Computed values

Formula & Space group & Case & Theory & Remark & log10 of the vacancy-to-host-atom ratio at which half of the chlorine is trapped at 100 °C & log10 of the vacancy-to-host-atom ratio at which half of the chlorine is trapped at 400 °C & log10 of the vacancy-to-host-atom ratio at which half of the chlorine is trapped at 800 °C \\
\hline
HfB2 & P6/mmm & Cl trapped at a vacancy of B & r²SCAN+rVV10 on rescaled r²SCAN geometries & not checked against measurements & -84.8 & -47.3 & -29.9 \\